Relaxed structures from a DFT study of N on O's site next to Sn on Zn's site in ZnO (P63mc)

They can include metastable forms, forms that only their symmetry keeps from distorting, and reference structures, such as a clean host or a free molecule. Many lattices were held, and may come from another functional. Learned potentials proposed many of the starting structures, and made any amorphous part.

A supercell with the defect (1 N, 35 O, 1 Sn and 35 Zn atoms, charge +1), relaxed in r2SCAN:
72
Lattice="1.6177 -8.4059 -5.2115 -1.6177 8.4059 -5.2115 9.7063 0 -5.2115" pbc="T T T"
O 8.076 -0.928 -13.674
Zn 8.087 0.936 -13.059
Zn 9.676 -1.853 -13.023
O 8.086 -4.669 -11.074
O 6.47 -1.862 -11.061
O 4.847 0.928 -11.051
O 8.069 0.936 -11.097
O 6.471 3.738 -11.059
O 8.096 6.555 -11.069
O 9.693 -1.859 -11.043
Zn 6.486 -3.723 -10.437
Zn 9.692 -3.734 -10.443
Zn 1.617 -0.998 -10.365
Zn 4.862 -0.942 -10.415
Zn 8.074 -0.909 -10.426
Zn 3.294 1.892 -10.364
Zn 6.477 1.872 -10.428
Zn 4.857 4.667 -10.427
Zn 8.084 4.676 -10.43
O 8.092 -6.521 -8.468
O 6.483 -3.739 -8.46
O 9.709 -3.738 -8.467
O 8.077 -0.937 -8.45
O 0.011 1.865 -8.454
O 6.429 1.871 -8.458
O 1.627 4.658 -8.456
O 4.841 4.67 -8.455
O 8.066 4.708 -8.459
O 3.236 -3.724 -8.441
O 1.611 -0.924 -8.416
O 4.848 -0.938 -8.446
O 3.22 1.862 -8.417
Zn 6.561 -7.499 -7.797
Zn 8.097 -4.668 -7.818
Zn 1.579 -4.645 -7.824
Zn 4.868 -4.594 -7.815
Zn 3.239 -1.865 -7.813
Zn 6.466 -1.869 -7.824
Zn 9.643 -1.913 -7.819
Zn 1.603 0.939 -7.783
Zn 4.849 0.918 -7.814
Zn 8.05 0.953 -7.827
Zn 0 3.739 -7.839
Zn 3.243 3.738 -7.809
Zn 6.467 3.738 -7.84
Zn 1.686 6.477 -7.79
Zn 4.864 6.53 -7.823
O 4.853 -4.69 -5.853
O 6.468 -1.88 -5.85
O -0.007 3.762 -5.877
O 3.259 -7.486 -5.85
O 1.621 -4.656 -5.829
O 3.248 -1.875 -5.833
O 1.62 0.935 -5.793
O 4.859 0.923 -5.835
O 8.082 0.923 -5.832
O 3.235 3.749 -5.828
O 1.616 6.541 -5.832
Zn 1.621 -0.964 -5.293
Zn 3.263 1.884 -5.291
Zn 1.557 -6.503 -5.195
Zn 3.243 -3.743 -5.218
Zn 4.867 -0.943 -5.212
Zn 8.077 -0.942 -5.221
Zn -0.053 1.902 -5.227
Zn 6.472 1.877 -5.232
Zn 1.602 4.66 -5.203
N -0.069 1.91 -3.258
O 1.648 -0.948 -3.226
O 4.851 -0.933 -3.234
O 3.261 1.851 -3.227
Sn 1.554 0.97 -2.652

A supercell with the defect (1 N, 35 O, 1 Sn and 35 Zn atoms, charge +1), relaxed in HSE06:
72
Lattice="1.6177 -8.4059 -5.2115 -1.6177 8.4059 -5.2115 9.7063 0 -5.2115" pbc="T T T"
O 8.077 -0.929 -13.671
Zn 8.088 0.934 -13.058
Zn 9.678 -1.855 -13.025
O 8.086 -4.668 -11.07
O 6.468 -1.862 -11.06
O 4.848 0.929 -11.052
O 8.069 0.936 -11.094
O 6.469 3.739 -11.059
O 8.094 6.554 -11.067
O 9.694 -1.859 -11.043
Zn 6.484 -3.723 -10.438
Zn 9.693 -3.733 -10.443
Zn 1.617 -0.999 -10.37
Zn 4.861 -0.94 -10.415
Zn 8.075 -0.911 -10.428
Zn 3.296 1.892 -10.37
Zn 6.478 1.873 -10.428
Zn 4.858 4.669 -10.426
Zn 8.083 4.673 -10.431
O 8.091 -6.524 -8.466
O 6.481 -3.74 -8.459
O 9.709 -3.737 -8.464
O 8.077 -0.939 -8.45
O 0.011 1.865 -8.457
O 6.432 1.871 -8.456
O 1.625 4.661 -8.454
O 4.842 4.669 -8.453
O 8.068 4.705 -8.457
O 3.238 -3.724 -8.44
O 1.611 -0.924 -8.42
O 4.848 -0.937 -8.444
O 3.221 1.862 -8.421
Zn 6.558 -7.501 -7.799
Zn 8.095 -4.669 -7.82
Zn 1.583 -4.647 -7.826
Zn 4.867 -4.595 -7.814
Zn 3.239 -1.864 -7.813
Zn 6.466 -1.868 -7.825
Zn 9.642 -1.912 -7.817
Zn 1.604 0.939 -7.79
Zn 4.851 0.921 -7.815
Zn 8.055 0.951 -7.828
Zn 0 3.737 -7.838
Zn 3.242 3.738 -7.812
Zn 6.468 3.738 -7.837
Zn 1.684 6.481 -7.791
Zn 4.863 6.529 -7.823
O 3.261 -7.487 -5.863
O 4.852 -4.689 -5.851
O -0.007 3.761 -5.875
O 1.621 -4.656 -5.828
O 3.244 -1.873 -5.832
O 6.467 -1.879 -5.849
O 1.621 0.934 -5.797
O 4.857 0.926 -5.834
O 8.082 0.924 -5.831
O 3.235 3.747 -5.829
O 1.616 6.541 -5.832
Zn 1.618 -0.96 -5.293
Zn 3.26 1.883 -5.292
Zn 1.558 -6.504 -5.2
Zn 3.241 -3.742 -5.217
Zn 4.865 -0.941 -5.214
Zn 8.076 -0.94 -5.22
Zn -0.05 1.899 -5.225
Zn 6.472 1.878 -5.232
Zn 1.603 4.66 -5.204
N -0.055 1.902 -3.253
O 1.646 -0.934 -3.22
O 4.85 -0.933 -3.234
O 3.249 1.844 -3.221
Sn 1.555 0.97 -2.652

A supercell with the defect (1 N, 35 O, 1 Sn and 35 Zn atoms, charge +1), relaxed in PBEsol:
72
Lattice="1.6177 -8.4059 -5.2115 -1.6177 8.4059 -5.2115 9.7063 0 -5.2115" pbc="T T T"
O 8.077 -0.929 -13.673
Zn 8.087 0.934 -13.057
Zn 9.679 -1.855 -13.023
O 8.086 -4.668 -11.072
O 6.469 -1.862 -11.061
O 4.849 0.928 -11.052
O 8.07 0.937 -11.095
O 6.47 3.738 -11.059
O 8.093 6.553 -11.067
O 9.692 -1.86 -11.044
Zn 6.484 -3.723 -10.437
Zn 9.693 -3.733 -10.442
Zn 1.617 -1.001 -10.367
Zn 4.862 -0.94 -10.413
Zn 8.074 -0.91 -10.426
Zn 3.297 1.894 -10.368
Zn 6.478 1.873 -10.426
Zn 4.858 4.669 -10.425
Zn 8.084 4.674 -10.429
O 8.093 -6.522 -8.469
O 6.481 -3.739 -8.461
O 9.708 -3.739 -8.467
O 8.075 -0.937 -8.452
O 0.01 1.865 -8.454
O 6.432 1.871 -8.457
O 1.625 4.658 -8.456
O 4.842 4.669 -8.455
O 8.067 4.705 -8.458
O 3.234 -3.723 -8.442
O 1.611 -0.925 -8.419
O 4.848 -0.936 -8.445
O 3.221 1.862 -8.421
Zn 6.562 -7.502 -7.797
Zn 8.094 -4.669 -7.818
Zn 1.582 -4.649 -7.824
Zn 4.866 -4.592 -7.814
Zn 3.239 -1.863 -7.812
Zn 6.465 -1.869 -7.824
Zn 9.639 -1.914 -7.816
Zn 1.605 0.938 -7.788
Zn 4.85 0.921 -7.813
Zn 8.056 0.952 -7.828
Zn -0.001 3.738 -7.837
Zn 3.243 3.738 -7.81
Zn 6.468 3.738 -7.837
Zn 1.688 6.477 -7.789
Zn 4.864 6.528 -7.822
O 4.853 -4.686 -5.852
O 6.468 -1.879 -5.85
O -0.007 3.76 -5.876
O 3.258 -7.485 -5.841
O 1.621 -4.655 -5.83
O 3.247 -1.873 -5.833
O 1.618 0.936 -5.798
O 4.858 0.925 -5.835
O 8.082 0.924 -5.835
O 3.234 3.75 -5.83
O 1.617 6.541 -5.832
Zn 1.618 -0.961 -5.293
Zn 3.26 1.885 -5.292
Zn 1.556 -6.503 -5.195
Zn 3.242 -3.741 -5.217
Zn 4.866 -0.941 -5.213
Zn 8.077 -0.939 -5.219
Zn -0.051 1.901 -5.224
Zn 6.472 1.879 -5.232
Zn 1.602 4.66 -5.203
N -0.072 1.912 -3.261
O 1.645 -0.958 -3.229
O 4.852 -0.934 -3.236
O 3.268 1.857 -3.23
Sn 1.556 0.969 -2.652

A supercell with the defect (1 N, 35 O, 1 Sn and 35 Zn atoms, charge +1), relaxed in RPBE:
72
Lattice="1.6177 -8.4059 -5.2115 -1.6177 8.4059 -5.2115 9.7063 0 -5.2115" pbc="T T T"
O 8.074 -0.93 -13.676
Zn 8.087 0.936 -13.067
Zn 9.676 -1.85 -13.019
O 8.087 -4.668 -11.08
O 6.47 -1.86 -11.063
O 4.846 0.928 -11.05
O 8.069 0.938 -11.103
O 6.473 3.739 -11.058
O 8.097 6.558 -11.071
O 9.69 -1.858 -11.039
Zn 6.489 -3.721 -10.441
Zn 9.693 -3.736 -10.447
Zn 1.616 -0.993 -10.361
Zn 4.862 -0.941 -10.414
Zn 8.072 -0.905 -10.427
Zn 3.292 1.889 -10.361
Zn 6.477 1.872 -10.429
Zn 4.855 4.664 -10.428
Zn 8.087 4.679 -10.433
O 8.092 -6.518 -8.473
O 6.485 -3.741 -8.464
O 9.711 -3.739 -8.471
O 8.076 -0.935 -8.451
O 0.015 1.861 -8.456
O 6.428 1.869 -8.458
O 1.627 4.657 -8.457
O 4.839 4.668 -8.456
O 8.068 4.711 -8.46
O 3.233 -3.725 -8.439
O 1.61 -0.922 -8.41
O 4.847 -0.939 -8.444
O 3.216 1.859 -8.412
Zn 6.563 -7.499 -7.796
Zn 8.099 -4.666 -7.817
Zn 1.58 -4.647 -7.823
Zn 4.868 -4.597 -7.819
Zn 3.238 -1.865 -7.81
Zn 6.466 -1.871 -7.827
Zn 9.644 -1.911 -7.821
Zn 1.602 0.939 -7.768
Zn 4.848 0.918 -7.811
Zn 8.053 0.952 -7.826
Zn 0.001 3.735 -7.844
Zn 3.242 3.736 -7.805
Zn 6.47 3.738 -7.846
Zn 1.687 6.476 -7.785
Zn 4.861 6.528 -7.825
O 4.853 -4.694 -5.855
O 6.468 -1.883 -5.853
O -0.007 3.762 -5.881
O 3.26 -7.486 -5.847
O 1.624 -4.656 -5.829
O 3.249 -1.875 -5.83
O 1.616 0.937 -5.777
O 4.859 0.924 -5.832
O 8.084 0.921 -5.834
O 3.234 3.754 -5.825
O 1.614 6.544 -5.828
Zn 1.62 -0.966 -5.286
Zn 3.264 1.888 -5.286
Zn 1.564 -6.507 -5.201
Zn 3.247 -3.744 -5.219
Zn 4.869 -0.942 -5.212
Zn 8.077 -0.945 -5.223
Zn -0.057 1.905 -5.224
Zn 6.474 1.88 -5.237
Zn 1.598 4.662 -5.201
N -0.077 1.914 -3.26
O 1.648 -0.957 -3.226
O 4.849 -0.932 -3.235
O 3.268 1.854 -3.227
Sn 1.551 0.972 -2.659
